Calculated properties

| Formula | Space group | Case | Functional | Formation energy [eV] |
|---|---|---|---|---|
| Ni6BSi2 | P31m, trigonal | neutral Ni vacancy defect (12-fold site), 27-atom supercell, elemental reference states | DFT-r2SCAN | 1.5 |